{"compound": "HgSe", "space_group": "Pnma", "measured": "HgSe (α, F-43m): formation enthalpy -58 kJ/mol (298 K, average of high-temperature measurements, third law vapour pressure)", "method": "r2SCAN+D3(BJ)", "ΔHf [eV per atom]": -0.20}
{"compound": "tetragonal AgAuSc", "space_group": "I4mm", "method": "TM", "remark": "doubtful: it includes the strain energy of another functional's geometry", "ΔHf [eV per atom]": -0.53}
{"compound": "TiPd2Au4", "space_group": "C2/m", "method": "r²SCAN", "ΔHf [eV per atom]": -0.35}
{"compound": "orthorhombic Sc8AsPBi6", "space_group": "Immm", "method": "GGA-PBEsol", "ΔHf [eV per atom]": -0.87}